Simulation summary

We ran optB86b-vdW on Dy2GeI2 (R-3m) and found that its formation enthalpy is -1.3 eV/atom.

We ran r2SCAN+rVV10 on CeZrSb (I4/mmm) and found that its maximum magnetic moment on an individual atom is 1.21 Bohr magnetons, its saturation magnetisation μ_0M_s is 0.00 T, its absolute value of the spin polarization at EF is 0.0 % and its energy gain of the FM state over the most stable alternative spin configuration is -10 meV per magnetic atom.